First-principles data

Cu3YP2 in P-3m1, trigonal by DFT-r2SCAN => a-axis length 3.953 Å, c lattice constant 6.598 Å, crystal density 6.350 g cm⁻³, average nearest-neighbor distance 2.457 Å
MgHgS2 in P3m1 by evGW@r²SCAN => calculated direct gap E_g,dir 1.982 eV
SnZnCl6 in R-3, rhombohedral by DFT-PBEsol => elastic modulus C13 22.32 GPa, elastic modulus C33 70.44 GPa, elastic modulus C44 21.44 GPa, ν_H 0.242, longitudinal sound velocity v_l (polycrystalline) 3.831 km s⁻¹, polycrystalline shear wave velocity 2.235 km s⁻¹
AuCa2As in Fm-3m, cubic by DFT-HSE06 => calculated direct gap E_g,dir 0.371 eV
CaRb2Cl2I2 in I4/mmm, tetragonal, under an applied pressure of 6 GPa by HSE06+BSE => refractive index at 589 nm including excitonic effects 2.000
InAsS in P21/m, monoclinic by PET-OMat-S (machine-learned potential) => volume 22.8 Å³ per atom
PdNiCa2 in Fm-3m, cubic by HSEsol => volume 20.3 Å³ per atom
SnTe3 in P4/mmm, tetragonal by WC => frequency of the lowest Γ-point optical mode (negative values denote imaginary frequencies) 39.74 1/cm
SrBaF2 in R-3m, rhombohedral, under biaxial strain of +1.5% in the (0001) plane by BLYP => volume 30.0 Å³ per atom
MgSr2Ba in P4/mmm, tetragonal by DFT-PBEsol => average DOS within approximately ±0.2 eV of the Fermi level 1.323 states/eV per atom, average v_F 2.575 10⁵ m/s, modulus of rigidity (Hill average) 8.26 GPa, E_VRH 20.59 GPa, elastic modulus C11 25.37 GPa, elastic modulus C12 2.58 GPa
Rb4HCl2Br in P2/m, monoclinic by DFT-HSE06 => a-axis length 8.132 Å, lattice parameter b 4.700 Å, c lattice constant 8.150 Å, crystal density 2.790 g cm⁻³, average nearest-neighbor distance 3.285 Å, interaxial angle β in the conventional cell 109.4 degrees
NaLiTeO4 in I-4, +0.8% uniaxial strain along [110] by PBEsol+D3(BJ) => calculated direct gap E_g,dir 3.009 eV